Simulation summary

Q: What does HSE12 give for a (10-10)-oriented surface of scandium iridium antimonide Sc6IrSb2 (P-62m) (13.2 Å thin film)?
A: The computed energy band gap is 0.00 eV.

Task: estimate the optB88-vdW result for a (0 0 1)-oriented surface of Ir-Ni compound Ir8Ni3 (C2/m) (9.3 Å thin film).
Answer: computed energy band gap 0.00 eV